First-principles data

Within r2SCAN+rVV10, the reaction O-H* + WCl5 → O-WCl4* + HCl at a full inhibitor layer of bis(dimethylamino)dimethylsilane (bound by SiMe2(NMe2)2 + H* → SiC4H12N* + C2H7N; 1.8 per nm²), less one molecule per cell, on amorphous Al2O3 surface bearing 7.2 OH groups per nm² (A = 1.11 nm² per cell) (remark: one patch of a glass that a learned potential made; the slab has a lower form) is found to have a d(H–Cl) of the reacting pair at the TS of 1.48 Å, a d(W–O) of the reacting pair at the TS of 1.88 Å, a d(O–H) of the reacting pair at the TS of 1.30 Å and a d(W–Cl) of the reacting pair at the TS of 2.67 Å.